DFT results

We ran r2SCAN+rVV10 on a gain peak (mostly the Si-O stretch of O bonded to Mo and Si) in the infrared difference spectrum (after less before, reacting groups only, field normal to the surface, 20 cm-1 line width) of the step O-H* + Mo(NMe2)4 → O-Mo(NMe2)3* + HNMe2 on α-cristobalite SiO2(101) slab bearing 4.9 single silanols (≡Si-OH) per square nanometer of surface (cell area 1.6 nm²) (remark: not checked against measurements; the product may have lower forms) and found that its IR intensity gained per cell (single-line equivalent at equal height) is 380 km/mol.
We ran r2SCAN+rVV10 on a gain peak (mostly the Si-H stretch of SiH3 bonded to Si; the 3rd highest in wavenumber of 3 such) in the infrared difference spectrum (after less before, reacting groups only, field normal to the surface, 20 cm-1 line width) of the step Si2H6(g) → Si2H5* + H* (at neighbouring atoms of two dimers in one row (bare Si and bare Ge)) on (2×1) reconstruction of clean Si(001) (cell area 2.4 nm²) (remark: not checked against measurements; the product may have lower forms) and found that its IR intensity gained per cell (single-line equivalent at equal height) is 8.1 km/mol.